Computed values

CdGeBi2 (#122) / r2SCAN+rVV10 (remark: with most of the surface rearranged) / A({001})/A_total from the Wulff construction: 0.0 %
stannite-type Cu2CdSnSe4, face: (0 0 1) / r²SCAN / A({001})/A_total from the Wulff construction: 30.2 %
anti-ThCr2Si2-type La2BiO2 / r²SCAN / A({001})/A_total from the Wulff construction: 0.0 %
Y4CS3 (#139) / r²SCAN / A({001})/A_total from the Wulff construction: 25.2 %
vysotskite (PdS) (#84) / r2SCAN+rVV10 / A({001})/A_total from the Wulff construction: 0.0 %
CoZn3 (#139) / r²SCAN / A({001})/A_total from the Wulff construction: 6 %
V7Sn (#139) / r²SCAN / A({001})/A_total from the Wulff construction: 20.7 %
Ag2CdSiTe4 (I-42m) / r2SCAN+rVV10 / A({001})/A_total from the Wulff construction: 17.5 %
orthorhombic CaTiO3 (Pnma), face: (0 0 1) / r²SCAN / A({001})/A_total from the Wulff construction: 0.0 %
SrIn4 (#139) / r2SCAN+rVV10 / A({001})/A_total from the Wulff construction: 2.1 %
RbIn4 (#139) / r2SCAN+rVV10 / A({001})/A_total from the Wulff construction: 7.3 %
ordered Mg0.4Zn0.6Se (#119) / r2SCAN+rVV10 / A({001})/A_total from the Wulff construction: 3.2 %
MgCdSn2As4 (I-4) / r2SCAN+rVV10 / A({001})/A_total from the Wulff construction: 1.3 %
Rb3Nb(O2)4 (#121) / r2SCAN+rVV10 / A({001})/A_total from the Wulff construction: 6.7 %
Nb3P (#86) / r²SCAN / A({001})/A_total from the Wulff construction: 2.7 %
ZnSnAs2 (#115) / r2SCAN+rVV10 / A({001})/A_total from the Wulff construction: 16.7 %
YGeO (P4/nmm) / r²SCAN / A({001})/A_total from the Wulff construction: 8.1 %
PaCu2Ga2 (#129) / r²SCAN / A({001})/A_total from the Wulff construction: 1 %
chalcopyrite ZnGeP2 / r2SCAN+rVV10 / A({001})/A_total from the Wulff construction: 1.5 %
chalcopyrite CuGaTe2 (I-42d) / r²SCAN / A({001})/A_total from the Wulff construction: 0.0 %
Zr2Rh5ZnB2 (#127) / r²SCAN / A({001})/A_total from the Wulff construction: 0.2 %
ordered Mg0.5Zn0.5Se (#115) / r2SCAN+rVV10 / A({001})/A_total from the Wulff construction: 4 %
Zr3GeO8 (#121) / r2SCAN+rVV10 / A({001})/A_total from the Wulff construction: 10.1 %